First-principles data

LAK on r²SCAN geometries run on amorphous In-Ga-Zn oxide (In:Ga:Zn = 2:1:1), O atom (neighbours Ga at 1.87 Å (which has 4 O), Ga at 1.99 Å (4 O), Zn at 2.06 Å (4 O), Zn at 2.12 Å (4 O); 2.55 Å from the defect) at an O vacancy holding one H (charge +1; as H on metal; the missing O was bonded to 2 In, 1 Ga and 1 Zn; nearest metals In at 2.1 Å, Zn at 2.2 Å, In at 2.2 Å, Ga at 2.5 Å and Zn at 3.0 Å) (remark: such values missed their lab check; a learned potential made the glass) finished: ¹⁷O quadrupole coupling C_Q (eQV_zz/h) = -2.88 MHz, quadrupole asymmetry parameter η = 0.64
a mean-field microkinetic model on r²SCAN+rVV10//rev-vdW-DF2 (worse than guessing on published processes) run on thermal ALD of RhSi on Si-terminated MnP-type RhSi(011) (axes b < a < c) from Rh(CH2CHCH2)(CO)2, then SiH3CH3, doses: 10 Pa for 2 s then 100 Pa for 10 s, with 5 s purges (remark: this model missed its lab check; growth from the precursor alone may be false; the model has no sink for the precursor's carbon, so any that stays limits growth; no growth of RhSi, with solid C favoured; that may be false, as this functional puts deposition too far uphill; not yet steady) finished: net number of Rh atoms deposited per unit area per cycle at 200 °C = 0.0074 atoms/nm², net number of Si atoms deposited per unit area per cycle at 200 °C = 0.0098 atoms/nm²